Computed values

formula  case  theory  remark  nuclear quadrupole coupling constant C_Q of ¹⁷O [MHz]  η_Q
low-density non-crystalline InGaZnO4 (mass density 4.75 g/cm³)  O atom (bonded to 1 In, 1 Ga and 1 Zn; 2.78 Å from the defect) at an O vacancy holding one H (charge -1; as H on metal; the missing O was bonded to 2 In and 1 Ga; nearest metals Ga at 1.9 Å, In at 2.0 Å, In at 3.1 Å, Zn at 3.1 Å and In at 3.8 Å)  DFT-r2SCAN  such values missed their lab check; a learned potential made the glass; it may ionize in a larger cell; metals trap two of the electrons, and in HSE06 such forms are almost never as stable as charge +1  5.30  0.46